electron-attachment-induced fragmentation of vapor-phase ScO(OH) into Sc(OH)⁻ and neutral O; CCSD(T)//ωB97X-D3(BJ) (remark: not checked against measurements); thermochemical threshold at 0 K 6.16 eV